Computed values

OH-terminated α-cristobalite SiO2(101) with 4.9 single Si-OH groups per nm², band of the Si-O stretch of OH bonded to Si (mixed with the bend of OH bonded to Si; motion of the slab's own bonds; the higher in wavenumber of 2 such; 3 modes per cell) at the reacting site after the step O-H* + HfCp2Me2 → O-Hf(C5H5)2Me* + CH4, lateral cell size 1.6 nm²
functional: rev-vdW-DF2
remark: not checked against measurements; the product may have lower forms
out-of-plane IR intensity per cell: 9.6 km/mol

β-Si3N4(0001) surface terminated with 6.0 NH2 and 6.0 NH per nm², band of the antisymmetric N-H stretch of weakly hydrogen-bonded NH2 bonded to Hf and Si (the higher in wavenumber of 2 such; one mode per cell) at the reacting site after the step N-HfCl2(NH2)* + NH3 → N-HfCl(NH2)2* + HCl (earlier: HfCl4 binds at N-H and loses Cl as HCl, then NH3 replaces the grafted group's Cl with NH2, releasing HCl), lateral cell size 1.5 nm²
functional: rev-vdW-DF2
remark: not checked against measurements; the product may have lower forms
out-of-plane IR intensity per cell: 6.7 km/mol